{"compound": "Au", "space_group": "Fm-3m", "system": "free-standing 0.71 nm thick (111) film, 3 atomic layers, with 6.8 N atoms/nm² adsorbed in an ordered layer on the top face", "method": "RPBE on rescaled r²SCAN geometries", "remark": "not checked against measurements", "[E(slab + n N) − E(slab) − (n/2) E(N2)]/n without ZPE [eV]": 2.91}